DFT results

Crystal & Symmetry & System & Theory & Remark & Result & experiment \\
\hline
Zn4SnO5 & R3m, #160 & - & SevenNet-0 (machine-learned potential) & - & lowest optical phonon frequency at Γ (imaginary shown as negative) 17.80 1/cm & - \\
L12 AuCu3 & Pm-3m & +3% uniaxial strain along [001] & AM05 & - & lowest optical phonon frequency at Γ (imaginary shown as negative) 106.2 1/cm & - \\
La3Tl & Pm-3m & - & DFT-PBE & - & lowest optical phonon frequency at Γ (imaginary shown as negative) 33.85 1/cm & - \\
BN & - & two-dimensional crystal, +1% equibiaxial in-plane strain & DFT-r2SCAN & - & lowest optical phonon frequency at Γ (imaginary shown as negative) 831.2 1/cm & - \\
PtSSe & P-6m2, #187 & in the MoSSe lattice & PBE+D3(BJ) & - & lowest optical phonon frequency at Γ (imaginary shown as negative) -37.80 1/cm & - \\
scheelite WSrO4 & - & +3.6% axial strain along [001] at fixed cross-section & DFT-PBEsol & - & lowest optical phonon frequency at Γ (imaginary shown as negative) 64.83 1/cm; direction-averaged optical dielectric constant 3.539; zero-frequency electronic refractive index (directional average) 1.881; birefringence (n_e − n_o) 0.016 & unstrained WSrO4 (I41/a): refractive index = 1.8719 (at 589 nm, along c) \\
NbWMo2S8 & Pmm2 & - & GFN1-xTB (tight binding) & - & lowest optical phonon frequency at Γ (imaginary shown as negative) 19.11 1/cm & - \\
Ti2TaC2N & I4mm & - & PET-OMat-S (machine-learned potential) & - & lowest optical phonon frequency at Γ (imaginary shown as negative) 168.6 1/cm & - \\
CSi2N4 & P21/m, #11 & - & MACE-MPA-0 (machine-learned potential) & - & lowest optical phonon frequency at Γ (imaginary shown as negative) -289.5 1/cm & - \\
AlN & Fm-3m & +1.6% biaxial strain in the (111) plane, other dimensions held & PBE+D4 & - & lowest optical phonon frequency at Γ (imaginary shown as negative) 438.4 1/cm & - \\
ScIn3N4 & Pm-3m & -4.5% biaxial strain in the (001) plane, other dimensions held & MACE-MPA-0+D3(BJ) (machine-learned potential) & - & lowest optical phonon frequency at Γ (imaginary shown as negative) 103.2 1/cm & - \\
CdKSb & P4/nmm, #129 & under uniaxial strain of -1.5% in the [110] direction & AM05 & doubtful & lowest optical phonon frequency at Γ (imaginary shown as negative) 33.49 1/cm & - \\